crystal & space group & case & theory & remark & result \\
\hline
NH$_{3}$* dissociation to NH$_{2}$* + H* on Br/Mo(110) with 6.2 Br atoms/nm² & - & 1.12 nm² cell & RPBE//rev-vdW-DF2 & not checked against measurements & surface reaction energy ΔE, each adsorbate in its own cell -0.43 eV \\
SiCl$_{3}$ on Si-terminated tetragonal MoSi$_{2}$(112) with 16.9 preadsorbed F atoms per nm² & - & 1.24 nm² cell & r²SCAN+rVV10//rev-vdW-DF2 & the same calculation in rev-vdW-DF2 missed its lab check on clean surfaces; the surface itself rearranges; the layer rearranges into a higher form than its reference, and a lower one may exist; an adsorbed state may be short-lived; may include a further rebuilding of the surface & adsorption energy relative to that on the clean surface (positive = destabilized) 1.92 eV \\
hydroxylated α-cristobalite SiO$_{2}$(101) with 4.9 single silanols per nm² & - & reaction O-Mo(NtBu)2(NMe2)* + H2S → O-Mo(NtBu)2(SH)* + HNMe2 (co-reactant's ligand exchange; following O-H* + Mo(NtBu)2(NMe2)2 → O-Mo(NtBu)2(NMe2)* + HNMe2; the grafted Mo is bonded to one O of the surface), 1.63 nm² cell & transition-state theory on ωB97M-V//r²SCAN+rVV10 & r2SCAN+rVV10 missed its lab check on barriers; the products lie above the transition state & log₁₀ of the first-order rate constant for crossing the barrier from an intermediate, in s⁻¹, at 300 °C 6.0; log₁₀ of the first-order rate constant for crossing the barrier from an intermediate, in s⁻¹, at 400 °C 6.9 \\
Si & - & Tc at an interstitial site, in its lowest form at each charge & HSE06 & - & elastic dipole P at charge -1, Fermi level at the valence band maximum, with P$_{ij}$ = P δ$_{ij}$ (positive for expansion of the host) -0.1 eV \\
*CH$_{2}$C(CH)OH → *CH$_{2}$C(CH)O + *H over Ru(10-15) & - & - & RPBE//rev-vdW-DF2 & not checked against measurements & surface reaction energy ΔE, each adsorbate in its own cell -0.84 eV \\
Cu3Au-type TaIr$_{3}$ & - & r2SCAN structure & HSE06 & - & ρ₀λ product (constant mean free path approximation) 15.2 ×10⁻¹⁶ Ω m² \\
H-saturated 4H-SiC(000-1) with single-bilayer steps & - & reaction Cl(g) + H* → HCl(g) (abstraction by a radical) at a surface Si atom at a step's edge, 2.62 nm² cell & ωB97M-V//r²SCAN+rVV10 with a CCSD(T) cluster correction & r2SCAN+rVV10 missed its lab check on barriers; a barrierless path may exist; a carrier lies partly on the slab's underside; no saddle was found; the surface has already gained unpaired spins & E$_{a}$ (relative to the adsorbed state) 0.32 eV \\
alpha-Al$_{2}$O$_{3}$ & R-3c & Pd at an interstitial site, in the lowest form on its migration path & PBEsol & not checked against measurements & defect relaxation volume for q = 0 18.4 Å³ \\
wurtzite ZnO with Mg on 58.3% of the cation sites & - & stress-free, one quasi-random Mg28Zn20O48 cell, uniform polarization reversal through the layered hexagonal structure & r²SCAN+rVV10 & - & ferroelectric polarization P$_{s}$ along c, half of the total reversal 2P_s 79.5 μC/cm²; mean displacement of the anion sublattice relative to the cation sublattice 1.160 Å; effective charge of an anion over its travel -2.01 e \\
the gas-phase ion-pair formation e⁻ + AlH(vinyl) → Al(vinyl)⁺ + H⁻ + e⁻ & - & - & B2GP-PLYP-D3(BJ)//ωB97X-D3(BJ) & not checked against measurements & thermodynamic threshold energy at 0 K 9.16 eV \\
an isolated pair of neutral Mg and Zr atoms & - & lowest electronic state found, relative to the separate atoms & scalar-relativistic ωB97M-V & not checked against measurements & pair potential V(r) at r = 0.5 Å 987.8 eV; pair potential V(r) at r = 0.6 Å 551.0 eV; pair potential V(r) at r = 0.7 Å 326.2 eV; pair potential V(r) at r = 0.8 Å 207.8 eV; pair potential V(r) at r = 0.9 Å 140.5 eV; pair potential V(r) at r = 1 Å 98.06 eV \\
Zr & P6$_{3}$/mmc & Ru diffusing by the vacancy mechanism, on Zr's site, paired with a vacancy of Zr & r2SCAN & not checked against measurements & barrier to migration parallel to the (001) plane 0.90 eV; maximum saddle-point energy of the dopant-moving jumps, with the lowest dopant–vacancy pair as zero 0.90 eV; vacancy–solute binding energy, positive for attraction 0.25 eV \\
gas-phase dissociative ionization e⁻ + Ga(CH2Ph)Cl2 → Ga(CH2Ph)Cl + Cl⁺ + 2 e⁻ & - & - & ωB97M-V//ωB97X-D3(BJ) & not checked against measurements & thermodynamic threshold energy at 0 K 17.27 eV \\
gas-phase dissociative electron attachment e⁻ + BCl2(NMe2) → BCl(NMe2) + Cl⁻ & - & - & r²SCAN-D4//ωB97X-D3(BJ) & not checked against measurements & thermodynamic threshold energy at 0 K 1.42 eV \\
gaseous YI3 & - & name: yttrium triiodide & ωB97M-V//ωB97X-D3(BJ) & not checked against measurements & vertical ionisation energy (VIE) 9.64 eV; adiabatic ionisation energy 9.05 eV; adiabatic EA 1.86 eV \\
amorphous indium gallium zinc oxide with an atomic ratio of In:Ga:Zn = 1:3:2 & - & Ga atom (bonded to 4 O; 3.93 Å from the defect) at interstitial H (charge -1; as H on metal; nearest metals Zn at 1.7 Å, Zn at 2.1 Å, Ga at 2.5 Å, In at 3.2 Å and Zn at 3.4 Å) & LAK on r²SCAN geometries & such values missed their lab check; a learned potential made the glass; usually not the lowest form at this charge & ⁷¹Ga C_Q -21.3 MHz \\
a free-standing (100) film of 8 cation layers cut from rock salt (Fm-3m) MgO & - & at -2% biaxial strain, bare & r²SCAN+rVV10 & this method missed its lab check & (d_1,2 − d$_{bulk}$)/d$_{bulk}$ for cation planes numbered from the surface (mean over both sides of the slab) -0.9 %; (d_2,3 − d$_{bulk}$)/d$_{bulk}$ for cation planes numbered from the surface (mean over both sides of the slab) 0.2 %; (d_3,4 − d$_{bulk}$)/d$_{bulk}$ for cation planes numbered from the surface (mean over both sides of the slab) -0.1 %; (d_4,5 − d$_{bulk}$)/d$_{bulk}$ for cation planes numbered from the surface (mean over both sides of the slab) 0.0 % \\
loss of one F atom from adsorbed Al(CH$_{3}$)$_{3}$F to the Al/Rh-terminated RhAl(110) surface, leaving Al(CH$_{3}$)$_{3}$* and F* & - & - & harmonic transition-state theory on r²SCAN+rVV10//rev-vdW-DF2 & the same calculation in rev-vdW-DF2 missed its lab check on barriers; only an estimate, as no saddle converged & log10 of the forward rate constant in s⁻¹ at 200 °C 11.0; log10 of the forward rate constant in s⁻¹ at 300 °C 11.1; log10 of the forward rate constant in s⁻¹ at 400 °C 11.1; log10 of the reverse rate constant in s⁻¹ at 300 °C, per site at unit coverages 12.4 \\
Co1 Si1 & P2$_{1}$3 & substitutional Fe on the Si site & PBEsol & - & μ_Fe of the defect atom (local, > 0 if aligned with the cell moment) 2.71 Bohr magnetons \\
diamond (C) & - & substitutional Ni dopant, net spin 3 μB at charge -1 and 2 μB at charge -2 & HSE06 & - & (-1/-2) CTL above the VBM 4.68 eV; (-1/-2) CTL below the CBM 0.61 eV \\
amorphous indium gallium zinc oxide with an atomic ratio of In:Ga:Zn = 4:1:1 & - & O atom (bonded to 2 In and 1 Ga; 2.92 Å from the defect) at an O vacancy holding one H (charge -1; as H on metal; the missing O was bonded to 3 In and 1 Ga; nearest metals In at 1.6 Å, In at 1.7 Å, In at 2.5 Å, In at 3.3 Å and In at 3.4 Å) & r2SCAN & not checked against measurements; a learned potential made the glass; it may ionize in a larger cell; metals trap two of the electrons, and in HSE06 such forms are almost never as stable as charge +1; without the cell's charged background, about 0.2 eV higher per unit of positive charge; with the core hole its sign may differ & O 1s binding energy shift without final-state effects, relative to the O average in the defect-free film 0.20 eV; ΔE$_{B}$(O 1s, initial state) with respect to the same site in the defect-free cell 0.10 eV \\
zinc blende AlN with Be on 4.17% of the cation sites and O on 4.17% of the anion sites & - & stress-free, one quasi-random Al46Be2N46O2 cell & r²SCAN+rVV10 & - & effective coordination number of oxygen 3.1; average first-shell bond length of O 1.862 Å \\
layered hexagonal phase of AlN with an erbium cation fraction of 16.7%, constrained to stay flat & - & stress-free, one quasi-random Al40Er8N48 cell & HSE06 on r²SCAN+rVV10 geometries & not checked against measurements; 4f levels left out & valence band edge relative to the wurtzite VBM, with levels aligned at the anions 1.27 eV; conduction band minimum relative to that of the wurtzite phase, anion-aligned -0.14 eV \\
low-density non-crystalline InGaZnO$_{4}$ (mass density 4.75 g/cm³) & - & O atom (bonded to 1 In, 1 Ga and 1 Zn; 3.96 Å from the defect) at an O vacancy (charge +2; the missing O was bonded to 1 In and 3 Zn; nearest metals In at 2.0 Å, Zn at 2.0 Å, Zn at 2.3 Å, Zn at 3.1 Å and Zn at 3.2 Å) & LAK on r²SCAN geometries & such values missed their lab check; a learned potential made the glass & electric quadrupole coupling constant C_Q of the O-17 nucleus 3.74 MHz \\